Computed values

binary-encounter-Bethe (BEB) theory on Hartree-Fock orbitals with an ωB97M-V threshold run on gaseous Nb(NtBu), name: (tert-butylimido)niobium (remark: not checked against measurements; Hartree-Fock's electronic state may differ from DFT's) finished: total electron ionization cross section at 8 eV = 0.605 Å², total electron ionization cross section at 10 eV = 1.68 Å², total electron ionization cross section at 12 eV = 2.92 Å², total electron ionization cross section at 15 eV = 5.07 Å², total electron ionization cross section at 20 eV = 9.15 Å², total electron ionization cross section at 30 eV = 14.5 Å²
binary-encounter-Bethe (BEB) theory on Hartree-Fock orbitals with an ωB97M-V threshold run on gaseous W(OMe)2, name: dimethoxotungsten (remark: not checked against measurements; Hartree-Fock's electronic state may differ from DFT's; a ground state's spin is unsure) finished: total electron ionization cross section at 8 eV = 0.281 Å², total electron ionization cross section at 10 eV = 0.897 Å², total electron ionization cross section at 12 eV = 1.69 Å², total electron ionization cross section at 15 eV = 3.14 Å², total electron ionization cross section at 20 eV = 5.74 Å², total electron ionization cross section at 30 eV = 9.74 Å²